Simulation summary

| Formula | System | Functional | Energy of zero-point vibrations [eV] |
|---|---|---|---|
| gaseous GaH2(hmds)⁺ | doublet, cation of: (bis(trimethylsilyl)amido)dihydridogallium | ωB97X-D3(BJ) | 6.621 |
| gaseous YCl2(OtBu)⁺ | doublet, cation of: (tert-butoxo)dichloroyttrium | ωB97X-D3(BJ) | 3.429 |